Simulation summary

Formula  System  Functional  Remark  E_TS − E(gas-phase reactant) [eV]
Mo(C6H6)2* → Mo(C6H6)* + C6H6* on Mo(110) precovered with 4.6 O atoms/nm²  simulation cell of 1.75 nm² in the surface plane  rev-vdW-DF2  this method missed its lab check on clean surfaces' barriers; the path may rise further; any barrier to entering the layer is left out; only an estimate, as no saddle converged  -1.07
CH3CH(CH3)OH* → CH3CH(CH3)O* + H* on acac-precovered Rh(111) (1.9 acac/nm²)  1.57 nm² cell, acac: acetylacetonate  r²SCAN+rVV10//rev-vdW-DF2  the same calculation in rev-vdW-DF2 missed its lab check on clean surfaces' barriers; the barrier may be too high, as the path starts above the reactants' lowest state; any barrier to entering the layer is left out; the slab's lower magnetic state isn't used  -0.15
reaction Ru(C6H6)(tmm)* → Ru(C6H6)* + tmm* on Ru(0001) precovered with 10.1 H per nm²  1.59 nm² cell, tmm: trimethylenemethane  rev-vdW-DF2  this method missed its lab check on clean surfaces' barriers; the barrier may be too high, as the path starts above the reactants' lowest state; the search may have missed a lower arrangement of the layer; the path may rise further; any barrier to entering the layer is left out; only an estimate, as no saddle converged  -0.68
H2* → 2 H* on hfac-precovered Ir(211) (2.2 hfac nm⁻²)  1.82 nm² cell, hfac: hexafluoroacetylacetonate  RPBE//rev-vdW-DF2  any barrier to entering the layer is left out; the saddle is mainly another motion than the bond's breaking  0.25